Computed values

Formula	Symmetry	System	Method	Remark	Result
K2LiLuCl6	R-3m	-	r²SCAN	-	crystal density 2.956 g/cc; mean distance to the closest neighbouring atom 2.697 angstrom; lattice parameter a 7.145 angstrom; lattice parameter c 36.05 angstrom; mean bond length between the K site and its 12 nearest neighbours 3.612 angstrom
Ca4NSbBr2	I-4m2	-	PET-OMAD-S (machine-learned potential)	-	V/N 26 Å³/atom
BaSrZr2O6	Pmm2	ε_biax = +1.5% in the (001) plane	GGA-PBE	doubtful	hole eff. mass (directional harmonic avg.) 1.477 m0
Cd6S3Se2Te	P4/mmm	external pressure of 6 GPa	GGA-PBE	-	computed band gap E_g 0.0 eV
PdCo3	R-3m	ε_biax = -0.75% in the (0001) plane	WC	-	density of states N(E) averaged over approximately E_F ± 0.2 eV 1.148 states/eV per atom; mean Fermi speed 2.920 10⁵ m/s; spin polarisation near the Fermi level -70.47 %; largest local spin magnetic moment μ_spin 1.801 μ_B
SnPt3S2Se6	-	two-dimensional structure	RPBE	-	electron affinity 4.3 eV
Hf3ZrO8	C2/m	-1% biaxial strain in the (001) plane	DFT-LDA	-	hole eff. mass (directional harmonic avg.) 2.024 m0; energy relative to the unstrained structure 2.498 meV/atom; average in-plane normal stress (+ tensile, − compressive) -3.156 GPa
cubic Ba2BiTaO6	-	+1.6% equibiaxial strain in (001), other strain components zero	GGA-PBE	-	energy relative to the unstrained structure 7.127 meV/atom; average in-plane normal stress (+ tensile, − compressive) 4.540 GPa